{"formula": "Sc3ZrNi2", "sg": "P4/mmm", "case": "using the Sc3ZrPd2 cell parameters", "xc": "AM05", "N(E) within ~0.2 eV of EF [states/eV per atom]": 1.142}
{"formula": "MgCd3Ga5", "sg": "Fmm2", "xc": "HSE06 hybrid DFT", "N(E) within ~0.2 eV of EF [states/eV per atom]": 0.327}
{"formula": "Hf5Ga2C3", "sg": "R-3m", "case": "(10-10)-plane biaxial strain: -0.8%", "xc": "DFT (PBEsol)", "N(E) within ~0.2 eV of EF [states/eV per atom]": 0.262, "E_strain [meV/atom]": 2.298, "average in-plane normal stress (+ tensile, − compressive) [GPa]": -2.964}
{"formula": "TaMoNiAl", "sg": "F-43m", "case": "uniaxially strained by +0.75% along [001]", "xc": "TPSS", "N(E) within ~0.2 eV of EF [states/eV per atom]": 0.469, "average electron speed at the Fermi level [10⁵ m/s]": 2.260, "E_strain [meV/atom]": 0.450, "applied uniaxial stress (σ > 0 for tension) [GPa]": 1.389}
{"formula": "MgIr2Si2", "sg": "Pmmn", "xc": "r2SCAN+rVV10+SOC", "N(E) within ~0.2 eV of EF [states/eV per atom]": 0.291}
{"formula": "MgNiN", "sg": "P4/mmm", "xc": "DFT (PBEsol)", "remark": "doubtful: the average over energy may be far from the value at the Fermi level itself, and can even change the other way", "N(E) within ~0.2 eV of EF [states/eV per atom]": 0.653}
{"formula": "CoPtPd2", "sg": "Pmm2", "xc": "DFT (PBEsol)", "N(E) within ~0.2 eV of EF [states/eV per atom]": 1.031, "average electron speed at the Fermi level [10⁵ m/s]": 3.390, "spin polarisation near the Fermi level [%]": -44.02, "polycrystalline shear modulus in the Voigt-Reuss-Hill approximation [GPa]": 90.25, "E_VRH [GPa]": 238.9, "max. atomic spin moment ms [Bohr magnetons]": 2.062}
{"formula": "VCrPt6", "sg": "P4/mmm", "xc": "BEEF-vdW", "N(E) within ~0.2 eV of EF [states/eV per atom]": 1.027, "spin polarisation near the Fermi level [%]": 51.05, "max. atomic spin moment ms [Bohr magnetons]": 3.178}
{"formula": "TiV3C3", "sg": "R3m", "case": "(0001)-plane biaxial strain: -1.5%", "xc": "DFT (PBEsol)", "N(E) within ~0.2 eV of EF [states/eV per atom]": 0.638, "E_strain [meV/atom]": 5.704, "average in-plane normal stress (+ tensile, − compressive) [GPa]": -6.502}
{"formula": "LaFeSi3", "sg": "I4mm", "case": "-4.5% [110] uniaxial strain, lateral dimensions fixed", "xc": "SCAN", "N(E) within ~0.2 eV of EF [states/eV per atom]": 0.423}
{"formula": "Pt5PdZn4", "sg": "P4/mmm", "xc": "DFT-LDA", "N(E) within ~0.2 eV of EF [states/eV per atom]": 0.418}
{"formula": "FeNiSe", "sg": "P-3m1", "case": "on the lattice of FeNiTe", "xc": "rev-vdW-DF2", "N(E) within ~0.2 eV of EF [states/eV per atom]": 0.757, "spin polarisation near the Fermi level [%]": -7.75, "max. atomic spin moment ms [Bohr magnetons]": 2.534, "atomic orbital magnetic moment (most magnetic element) [Bohr magnetons]": 0.053}
{"formula": "ZrCoGa2", "sg": "Cmcm", "xc": "vdW-DF2", "N(E) within ~0.2 eV of EF [states/eV per atom]": 0.597}
{"formula": "TaVSi2", "sg": "R-3m", "xc": "DFT (PBEsol)", "N(E) within ~0.2 eV of EF [states/eV per atom]": 0.787, "average electron speed at the Fermi level [10⁵ m/s]": 3.595}
{"formula": "Al2Y3", "sg": "P4/mmm", "case": "P = 6 GPa", "xc": "OFR2", "N(E) within ~0.2 eV of EF [states/eV per atom]": 0.630}
{"formula": "trinickel phosphide", "sg": "P6_322", "xc": "DFT-LDA", "N(E) within ~0.2 eV of EF [states/eV per atom]": 0.400}
{"formula": "Zr2Ag2Ga3Sn", "sg": "Fmmm", "xc": "HSE06 hybrid DFT", "N(E) within ~0.2 eV of EF [states/eV per atom]": 0.296}
{"formula": "La4Sc2O", "sg": "I4/mmm", "xc": "HSE06 hybrid DFT", "N(E) within ~0.2 eV of EF [states/eV per atom]": 1.277}
{"formula": "HfAl2Ga6", "sg": "P6/mmm", "xc": "WC", "remark": "doubtful: the k-mesh, or the interpolation on it, may be too coarse", "N(E) within ~0.2 eV of EF [states/eV per atom]": 0.433}
{"formula": "CaMgNiGa2", "sg": "P4/mmm", "case": "P = 1.5 GPa", "xc": "r2SCAN meta-GGA", "N(E) within ~0.2 eV of EF [states/eV per atom]": 0.444}
{"formula": "1T-titanium(IV) selenide", "sg": "P-3m1", "case": "P = 0.5 GPa", "xc": "MS-PBEl", "N(E) within ~0.2 eV of EF [states/eV per atom]": 0.234, "average electron speed at the Fermi level [10⁵ m/s]": 3.403}
{"formula": "MnNi6Zn", "sg": "P4/mmm", "xc": "DFT (PBEsol)", "N(E) within ~0.2 eV of EF [states/eV per atom]": 1.085, "spin polarisation near the Fermi level [%]": -12.97, "max. atomic spin moment ms [Bohr magnetons]": 2.976, "magneto-crystalline anisotropy energy per atom (positive values indicate an easy axis) [meV/atom]": 0.028, "MCA energy density (+ easy axis, − easy plane) [MJ/m³]": 0.418, "atomic orbital magnetic moment (most magnetic element) [Bohr magnetons]": 0.013}
{"formula": "Ti2Cu3", "sg": "P4/nmm", "case": "(001)-plane biaxial strain: +1.2%", "xc": "DFT (PBEsol)", "N(E) within ~0.2 eV of EF [states/eV per atom]": 0.486, "spin polarisation near the Fermi level [%]": -1.81, "max. atomic spin moment ms [Bohr magnetons]": 0.232, "E_strain [meV/atom]": 2.804, "average in-plane normal stress (+ tensile, − compressive) [GPa]": 2.765}
{"formula": "B5N2Sb3", "sg": "Cm", "xc": "WC", "N(E) within ~0.2 eV of EF [states/eV per atom]": 0.096}